Computed values

With r2SCAN, we obtain for TaOsC [P4/nmm, No. 129] a shear modulus of 207 GPa and an elastic modulus of 518 GPa.

Calculations on InAlSnO4 [Pnma, No. 62] with r2SCAN+rVV10 yield a crystal density of 5.55 g/cm³, an energy relative to competing phases of 220 meV atom⁻¹, an atomisation energy per atom of 5.12 eV/atom and a total density of states (TDOS) at EF of 0.02 per eV per atom.

Calculations on NiN2O2F4 [P2_1/c, No. 14] with HSE06 yield a calculated smallest direct gap of 2.75 eV.

With r2SCAN, we obtain for Fe4Co4C (112) [I4/mmm, No. 139] a work function of 4.4 eV.

With derived from the RPA on formation and cohesion (on r2SCAN's orbitals), we obtain for D024 ZrPt3 [P6_3/mmc, No. 194] a gravimetric heat of formation (RPA, exothermic positive) of 0.634 kJ/g.

Calculations on radium telluride (RaTe) [Cmcm, No. 63] with r2SCAN yield a total magnetic moment per atom of 0.0 μ_B/atom.

Calculations on WAl2As4 [P1, No. 1] with r2SCAN+rVV10 yield a mean atomic volume of 20 A^3/atom.

Calculations on FeNbO2F4 [P2_1, No. 4] with r2SCAN+U+rVV10 yield a heat of formation of -2.9 eV/atom.

With r2SCAN, we obtain for FeCoAs2 [Cm, No. 8] a crystal density of 6.42 g/cm³, an energy relative to competing phases of 350 meV atom⁻¹, an atomisation energy per atom of 3.67 eV/atom and a total density of states (TDOS) at EF of 0.47 per eV per atom.

With r2SCAN, we obtain for Zn3InSi [P4/mmm, No. 123] a crystal density of 6.34 g/cm³, an energy relative to competing phases of 153 meV atom⁻¹, an atomisation energy per atom of 2.15 eV/atom and a total density of states (TDOS) at EF of 0.25 per eV per atom.

Calculations on Sc2B [P-6m2, No. 187] with r2SCAN yield a total magnetic moment per atom of 0.1 μ_B/atom.

With r2SCAN+rVV10, we obtain for 1T-titanium(IV) selenide a bulk modulus of 37 GPa.

With HSE06+D3, we obtain for NdPd3H4 [P-42_1m, No. 113] a heat of formation of -0.6 eV/atom.

Calculations on Hf3Pd4P4 (210) [Pm, No. 6] with r2SCAN yield an E_surf of 1.2 J m⁻².

Calculations on Th2Fe2In [I4/mmm, No. 139] with r2SCAN yield a crystal density of 9.78 g/cm³, an atomisation energy per atom of 4.62 eV/atom and a total density of states (TDOS) at EF of 0.825 per eV per atom.

With r2SCAN, we obtain for Cu3InO6 [C2/m] a heat of formation of -0.8 eV/atom.

Calculations on NiCdZn [Imma, No. 74] with HSE06 yield a calculated band-gap energy of 0.0 eV.

Calculations on MnSc2In2Al3O12 [P-6m2, No. 187] with r2SCAN yield a heat of formation of -2.9 eV/atom.

Calculations on LiFe2Ga4 [I4/mmm, No. 139] with r2SCAN yield a mean atomic volume of 14 A^3/atom.

With r2SCAN, we obtain for Cr2Mn4GeSiC2 [Amm2] a total magnetic moment per atom of 0.4 μ_B/atom.

Calculations on YbBeCl4 [Pnna] with HSE06 yield a mean atomic volume of 22 A^3/atom.

With r2SCAN, we obtain for Ta2Se3 [P2_1/m, No. 11] a mean atomic volume of 20 A^3/atom.

With PBEsol, we obtain for TiCoPd2 [P4/mmm, No. 123] a heat of formation of -0.5 eV/atom.

Calculations on Sr2FeAuS4 [C2/c, No. 15] with r2SCAN yield a maximum magnetic moment on an individual atom of 3.37 μB, a magnetisation μ0M of 0.00 T and an energetic preference for ferromagnetism over the lowest-lying alternative ordering of -286 meV per magnetic atom.